[ωB97X-D3(BJ)] gas-phase ligand-exchange reaction IrH3F3 + AlH3 → IrH4F2 + AlH2F (remark: a species has a lower, rearranged form): Ir-H distance (new bond in the first product) = 1.64 Å, Ir-H Mayer bond order (new bond in the first product) = 0.79, Hirshfeld charge on the Ir in the first product = 0.41 e